GaAlN2 (space group P3m1, no. 156), (11-20) face, t_film = 7.9 Å by PBE -> average nearest-neighbor distance 1.875 angstrom, z_max − z_min of the slab's atomic positions 6.510 angstrom, separation of the closest pair of atoms 1.784 angstrom
fluorite-type CoSi2 (space group Fm-3m), (111) surface, 12.4 Å film by PBE -> average nearest-neighbor distance 2.309 angstrom, z_max − z_min of the slab's atomic positions 10.61 angstrom, separation of the closest pair of atoms 2.294 angstrom
wurtzite GaAs (space group P63mc), (11-20) surface, 10.0 Å film by PBEsol -> average nearest-neighbor distance 2.443 angstrom, z_max − z_min of the slab's atomic positions 8.436 angstrom, separation of the closest pair of atoms 2.414 angstrom
WMoTe4 (space group Pmma, no. 51), nanosheet, N = 2 layers by rev-vdW-DF2 -> average nearest-neighbor distance 2.731 angstrom, height difference Δz between the highest and lowest atoms 10.67 angstrom, average interlayer distance d 7.036 angstrom
Al5AsSb4 (space group R3m, no. 160), (11-20) face, t_film = 8.6 Å by PBEsol -> average nearest-neighbor distance 2.597 angstrom, z_max − z_min of the slab's atomic positions 7.216 angstrom, separation of the closest pair of atoms 2.433 angstrom
Ni2GeSi (space group P21/m, no. 11), (001) face, t_film = 17.0 Å by r2SCAN -> average nearest-neighbor distance 2.289 angstrom, z_max − z_min of the slab's atomic positions 16.09 angstrom, separation of the closest pair of atoms 2.242 angstrom
Cs2SnBrCl5 (space group I4mm, no. 107), (100) face, t_film = 14.8 Å by PBEsol -> average nearest-neighbor distance 2.717 angstrom, z_max − z_min of the slab's atomic positions 14.48 angstrom, separation of the closest pair of atoms 2.428 angstrom
Sn2H, sheet, with F for the outermost H by PBE -> average nearest-neighbor distance 2.261 angstrom, height difference Δz between the highest and lowest atoms 10.04 angstrom, substituent–host NN distance in the slab 1.957 angstrom
LiCoO2 (space group P63mc, no. 186), (11-20) face, t_film = 4.3 Å by PBE -> average nearest-neighbor distance 1.842 angstrom, z_max − z_min of the slab's atomic positions 2.720 angstrom, separation of the closest pair of atoms 1.781 angstrom
CsCl-type SiRu (space group Pm-3m), (110) surface, 10.3 Å film by PBEsol -> average nearest-neighbor distance 2.470 angstrom, z_max − z_min of the slab's atomic positions 8.309 angstrom, separation of the closest pair of atoms 2.422 angstrom
CrB4 (space group Immm, no. 71), (110) face, t_film = 9.7 Å by PBEsol -> average nearest-neighbor distance 1.775 angstrom, z_max − z_min of the slab's atomic positions 7.994 angstrom, separation of the closest pair of atoms 1.641 angstrom
VPtSi (space group F-43m), (110) surface, 6.1 Å film by PBEsol -> average nearest-neighbor distance 2.430 angstrom, z_max − z_min of the slab's atomic positions 4.075 angstrom, separation of the closest pair of atoms 2.370 angstrom
TaWS4 (space group Pmma, no. 51), nanosheet, N = 2 layers by PBE+D3(BJ) -> average nearest-neighbor distance 2.424 angstrom, height difference Δz between the highest and lowest atoms 9.155 angstrom, average interlayer distance d 6.006 angstrom
SrLaCuO4 (space group I4mm), (100) surface, 7.6 Å film by LDA -> average nearest-neighbor distance 2.055 angstrom, z_max − z_min of the slab's atomic positions 6.254 angstrom, separation of the closest pair of atoms 1.844 angstrom
CeTiS2 (space group R-3m), (11-20) surface, 5.6 Å film by PBEsol -> average nearest-neighbor distance 2.474 angstrom, z_max − z_min of the slab's atomic positions 3.890 angstrom, separation of the closest pair of atoms 2.320 angstrom
Cu3Al2 (space group C2/m), (001) surface, 5.2 Å film by PBEsol -> average nearest-neighbor distance 2.425 angstrom, z_max − z_min of the slab's atomic positions 3.498 angstrom, separation of the closest pair of atoms 2.425 angstrom